Computed values

crystal, symmetry, system, functional, remark, result
HfSn2SiO8, I-4m2, "neutral Sn vacancy (8-fold site), 48-atom cell", DFT-PBEsol, -, total magnetic moment per cell 4 Bohr magnetons; maximum spin magnetic moment on a single atom 0.355 Bohr magnetons
Ga6Fe6Y, Immm, "neutral Y-on-Fe antisite (site 2 of 2), periodic cell with 26 atoms", SOGGA, -, electronic DOS in a window of about ±0.4 eV centered on the Fermi energy 0.649 states/eV per atom; spin polarization around the Fermi energy -22.89 %; total magnetic moment per cell 18.49 Bohr magnetons; maximum spin magnetic moment on a single atom 1.996 Bohr magnetons
InAlPSb, P1, "neutral In vacancy (site 2 of 4), 32-atom cell", DFT-HSE06, "doubtful: the moment doesn't fit the electron count, so bands are partly filled on this k-mesh", theoretical largest gap near EF 0.485 eV; theoretical occupied-unoccupied gap 0.000 eV; total magnetic moment per cell 2 Bohr magnetons; maximum spin magnetic moment on a single atom 0.332 Bohr magnetons
Al4GaN2P3, I-4m2, "(100)-oriented surface, d_slab = 7.2 Å", HISS, -, conduction band minimum below the vacuum level 3.72 eV
Cu4LaP3, P4/mmm, -, DFT (LDA), -, electronic DOS in a window of about ±0.4 eV centered on the Fermi energy 0.358 states/eV per atom
CoRhY2C, P4/mmm, "neutral Rh-on-Co antisite, periodic cell with 30 atoms", DFT-HSE06, -, electronic DOS in a window of about ±0.4 eV centered on the Fermi energy 0.388 states/eV per atom
Ag4Zn5, I4/mmm, "(100) surface, 16.5 Å film", DFT (LDA), -, WF 3.97 eV
SrPd3P, C2/m, "neutral Pd vacancy (12-fold site), 30-atom cell, from the pure elements", DFT-HSE06, doubtful: it includes the strain energy of another functional's geometry, formation energy 1.60 eV
Al3Ba2, P-1, "neutral Al vacancy defect (site 2 of 2), barium-rich, 30 atoms/cell", BLYP, doubtful: it includes the strain energy of another functional's geometry, formation energy 0.00 eV
GaAg3Sr, I4mm, "(100)-oriented surface, d_slab = 9.4 Å", optB88-vdW, doubtful, electronic DOS in a window of about ±0.2 eV centered on the Fermi energy 0.396 states/eV per atom
D022 Al3V, -, "Si dopant on a vanadium site, 1-in-9 replacement", PET-MAD-S 1.6 (machine-learned potential), -, substitutional energy 2.98 eV
Pd4BaB, Pnma, "(001)-oriented surface, d_slab = 6.0 Å", DFT-r2SCAN, -, electronic DOS in a window of about ±0.2 eV centered on the Fermi energy 0.321 states/eV per atom
Ca6TaO8, I4/mmm, -, MS-PBEl, -, electronic DOS in a window of about ±0.4 eV centered on the Fermi energy 0.331 states/eV per atom
ZrMnPt2, I4/mmm, "neutral Zr vacancy, 32-atom cell, from the pure elements", DFT-PBEsol, -, formation energy 3.71 eV
MnCd3S2Se2, C2/m, -, PBEsol+DMFT, -, maximum dynamically screened moment of a d shell in the paramagnetic state 4.476 Bohr magnetons; largest instantaneous d-shell magnetic moment 4.521 Bohr magnetons
Bi2Te3, -, "neutral Te vacancy defect (site 3 of 3) in a sheet, periodic cell with 30 atoms", DFT-r2SCAN, -, conduction band minimum below the vacuum level 4.11 eV
Ba4SiGe, R-3m, "neutral Ba vacancy (next to 3 Ge and 1 Si), 24-atom cell", r²SCAN50, doubtful, total magnetic moment per cell 2 Bohr magnetons; maximum spin magnetic moment on a single atom 0.369 Bohr magnetons
ordered InP0.5As0.5, P-6m2, "(11-20)-oriented surface, d_slab = 9.7 Å", DFT-PBEsol, -, surface energy γ 0.64 J m-2
ordered Hf0.5Ti0.5WO4, Imm2, "(100)-oriented surface, d_slab = 10.1 Å", BEEF-vdW, -, WF 4.41 eV
Sn3C5, P-43m, -, revTPSS, -, average volume per atom 13.0 Å^3/atom
GaZn5Ca6, C2/m, "Cd dopant on a Zn site (site 2 of 3), 1-in-15 replacement", TM, -, electronic DOS in a window of about ±0.4 eV centered on the Fermi energy 0.613 states/eV per atom
PtTiTe4, P-3m1, "neutral Ti vacancy defect, 24-atom supercell, elemental reference states", HSE06+D3(BJ), doubtful: it includes the strain energy of another functional's geometry, formation energy 3.88 eV
ZrSnSe4, P2/c, "sheet, 1 layer", vdW-DF2, -, ionisation energy 6.47 eV
AlInO3, Cmc21, -, RPA@r²SCAN, -, formation energy per atom -2.50 eV per atom